Calculated properties

Calculations on LiBaAgGeS₄ [I4̄, No. 82] with r2SCAN yield an rms vibrational amplitude of lithium along a single axis at T = 0 K of 0.097 angstrom, an rms vibrational amplitude of silver along a single axis at T = 0 K of 0.055 angstrom, an rms vibrational amplitude of barium along a single axis at T = 0 K of 0.041 angstrom, an rms vibrational amplitude of germanium along a single axis at T = 0 K of 0.041 angstrom and an rms vibrational amplitude of sulfur along a single axis at T = 0 K of 0.055 angstrom.
Calculations on the 193Ir Mössbauer spectrum of Ti₂Ir₂In [P4/mbm, No. 127] with r2SCAN yield a ΔE_Q(Ir) of 1.67 mm/s, an Ir-site V_zz of 10.6 ×10²¹ V/m² and a (V_xx − V_yy)/V_zz at the Ir site of 0.35.
Calculations on Ba4In3Ga [Pmm2] with r2SCAN yield a Ga-site V_zz of 5.37 ×10²¹ V/m², a (V_xx − V_yy)/V_zz at the Ga site of 0.55, a Ga quadrupolar coupling magnitude of 22.2 MHz and a highest Ga NQR frequency of 11.6 MHz.
With r²SCAN with HSE06 band edges, we obtain for the Mg self-interstitial (Mgᵢ) in MgCuAs [P4/nmm, No. 129] (in the growth that favours it most) (remark: further charges may be stable) a formation energy for E_F in the middle of the band gap of 2.84 eV.
Calculations on Tl₂CrCl₃F [Cmmm, No. 65] with HSE06 yield a largest unsigned sphere-projected magnetic moment among chromium sites of 3.06 Bohr magnetons.
Calculations on the 197Au Mössbauer spectrum of BaAg₃Au₂ [P6/mmm, No. 191] with r2SCAN yield a ΔE_Q(Au) of -2.53 mm/s, an Au-site V_zz of -23.9 ×10²¹ V/m² and a (V_xx − V_yy)/V_zz at the Au site of 0.00.
With r²SCAN with spin–orbit coupling, we obtain for AlSe (aluminum monoselenide) [P6₃/mmc, No. 194] an undoped c-axis Seebeck coefficient at 900 K of 406 μV K⁻¹.
With r²SCAN with spin–orbit coupling, we obtain for La₂Co₂Ge₂N [C2/m, No. 12] a local orbital moment on Co with [−0.01 0 1] as the spin quantisation axis of 0.051 Bohr magnetons and a local orbital moment on N with [−0.01 0 1] as the spin quantisation axis of 0.002 Bohr magnetons.
With rVV10, we obtain for Na [Im-3m] a C33 of 9.6 GPa.
Calculations on the 197Au Mössbauer spectrum of ZrAuGe₂ [P4/nmm, No. 129] with r2SCAN yield a ΔE_Q(Au) of 0.67 mm/s, an Au-site V_zz of 6.36 ×10²¹ V/m² and a (V_xx − V_yy)/V_zz at the Au site of 0.00.
With r²SCAN+rVV10, we obtain for ordered Cd₀.₈Zn₀.₂Se [R3m, No. 160] an rms vibrational amplitude of cadmium along a single axis at T = 0 K of 0.048 angstrom, an rms vibrational amplitude of zinc along a single axis at T = 0 K of 0.051 angstrom and an rms vibrational amplitude of selenium along a single axis at T = 0 K of 0.046 angstrom.
Calculations on AgGa₃As₂Se₂ [P4̄m2, No. 115] with GW (G₀W₀@r²SCAN) yield a calculated E_g^dir of 1.07 eV, a bandgap calculated with spin–orbit coupling (SOC) of 1.01 eV and a calculated SOC-corrected minimum direct gap of 1.01 eV.
Calculations on SrSn4Te5 [Immm] with HSE06 with spin–orbit coupling yield an intrinsic thermopower at 900 K of 16 μV K⁻¹.
Calculations on ordered GeTe₀.₇₅Se₀.₂₅ [R3m, No. 160] with r²SCAN+rVV10 yield an rms displacement of Ge along c at 298 K of 0.115 angstrom, a root mean square atomic displacement (Ge, ⊥ c, 298 K) of 0.119 angstrom, an rms displacement of Te along c at 298 K of 0.105 angstrom, a root mean square atomic displacement (Te, ⊥ c, 298 K) of 0.100 angstrom, an rms displacement of Se along c at 298 K of 0.125 angstrom and a root mean square atomic displacement (Se, ⊥ c, 298 K) of 0.118 angstrom.
Calculations on MnCu₃Au₂ [Fddd, No. 70] with r2SCAN yield an Au quadrupolar coupling magnitude of 33.2 MHz and a highest Au NQR frequency of 16.8 MHz.
With r2SCAN, we obtain for Hf₄Fe₂Al₅ [P2/m, No. 10] a Curie temperature of 232 K, a spin wave stiffness parameter D_sw of 836 meV Å² and an A_exch of 2.9 pJ/m.